Al6 Co1 Ir2 Ti3 (space group No. 65) (external pressure of 20 GPa) was studied in r²SCAN, where its d_max from Ir to its first coordination shell equals 2.825 Å and its change in cell volume equals -9.905 %. Within r²SCAN, α-VIr (space group No. 65) (-2.4% [010] uniaxial strain) is found to have a d_max from Ir to its first coordination shell of 2.939 Å and a mean transverse strain ε_trans of 0.797 %. B19 WIr (space group Pmma) (-0.75% biaxial strain in the (100) plane) was studied in r²SCAN, where its d_max from Ir to its first coordination shell equals 2.808 Å and its strain component in the direction normal to (100) equals 0.463 %.